{"formula": "gas-phase protolysis Ir(C2H4)2Cp + N2H4 → Ir(NH2NH)(C2H4)2 + CpH", "xc": "PBE0-D3(BJ)//ωB97X-D3(BJ)", "remark": "the same calculation in ωB97M-V missed its lab check on transition metals' reaction enthalpies", "enthalpy of reaction at 298 K [kJ mol⁻¹]": 131.3}
{"formula": "amorphous InGaZnO4 cooled from the melt at 270 K/ps", "case": "In atom (neighbours O at 2.00, 2.12, 2.13 and 2.18 Å; H at 1.93 Å; nearest metal Ga at 3.08 Å; 1.93 Å from the defect) at an O vacancy holding one H (charge 0; as H on metal; the missing O was bonded to 2 In and 1 Zn; nearest metals In at 1.8 Å, In at 2.0 Å, In at 2.6 Å, Ga at 3.2 Å and Ga at 3.3 Å)", "xc": "r²SCAN", "remark": "not checked against measurements; a learned potential made the glass; this method's Ga and In couplings were 30 to 70% too small in two measured radicals; the isotropic part lacks core polarization; this form is never the stable one in HSE06", "A_iso(¹¹⁵In) [MHz]": 146, "A_min(¹¹⁵In) (hyperfine principal value of smallest magnitude) [MHz]": 137, "¹¹⁵In hyperfine coupling tensor principal component (intermediate in magnitude) [MHz]": 138, "largest-magnitude principal value of the ¹¹⁵In hyperfine tensor [MHz]": 163}
{"formula": "non-crystalline SiO2 carrying 4.1 OH per nm² of surface", "case": "C atom (in C7H11NZr; bonded to H, 2 C and Zr; one of 5 alike) of the adsorbed product of the step O-H* + O-Zr(C5H5)(NMe2)2* → (O)2Zr(C5H5)(NMe2)* + HNMe2 (earlier: ZrCp(NMe2)3 binds at O-H and loses NMe2 as HNMe2), surface coverage 0.69 nm⁻²", "xc": "r2SCAN ΔSCF on r2SCAN+rVV10 geometries", "remark": "its lab check passed, but had no case like this; one small patch, and a learned potential made the glass; the surface is metastable, as it has a lower form; the product may have lower forms", "C 1s BE (vs. E_vac of the adsorbate-free surface, one-point calibration to experiment) [eV]": 290.65}
{"formula": "diamond cubic Si", "sg": "Fd-3m, No. 227", "case": "Cd_i, charge +1, spin 1/2, about Td symmetry, nucleus: Si with 4 Si at 2.34 to 2.35 Å, 4.88 Å from the atom with the most spin, mean of 4 alike", "xc": "PBEsol on HSE06 geometries", "remark": "this charge is never the stable one; probably depends on the cell's size; the isotropic part lacks core polarization", "²⁹Si Fermi contact term [MHz]": -59.3, "A_dip(²⁹Si) (A∥ = A_iso + 2A_dip) [MHz]": -3.64}
{"formula": "acetylacetone (enol) adsorbed on hydroxylated monoclinic HfO2(-111), with 2.3 terminal OH and 2.3 bridging OH per nm²", "case": "molecular adsorption, coverage 0.76 nm⁻²", "xc": "HSE06-D3//r2SCAN+rVV10", "remark": "not checked against measurements; at best metastable, as a reacted form is lower in r2SCAN+rVV10; a bond of the surface opens", "binding energy to the surface (negative if bound) [eV]": -1.59}
{"formula": "the transition state in the aqueous cleavage of the Si-N bond of Si(NH2)3-NH2 (a cluster model of silicon nitride) by HCl", "case": "3 further explicit waters, etchant at 1 mol/L, its parts already together, direct path with no adduct; at this point: Si-Cl forms and Si-N breaks", "xc": "B3LYP-D4/C-PCM", "distance between the central Si and the leaving N [Å]": 2.799, "imag. freq. (abs. value) [cm-1]": 112, "length of the forming Si–Cl bond [Å]": 2.162, "angle between the forming bond and the leaving-group bond [°]": 171}
{"formula": "near-interface oxygen vacancy at SiO2/4H-SiC(11-20)", "case": "within a-SiO2, 4.9 Å beyond interface 1, first shell of 2 Si", "xc": "r²SCAN", "remark": "one site in one model; not converged with the cell's size; the same calculation in HSE06 missed its lab check", "U_eff = E(q+1) + E(q−1) − 2E(q) at q = +1 [eV]": -1.48}
{"formula": "reaction 5 Al(CH3CH(CH2)CH3)3(g) + TaF5(g) → Ta(s) + 5 Al(CH3CH(CH2)CH3)2F(g) + 5/2 CH3CH(CH3)CH3(g) + 5/2 CH3C(CH2)CH3(g)", "xc": "CCSD(T) with measured sublimation enthalpies", "ΔH_298K for the reaction [eV]": -1.97}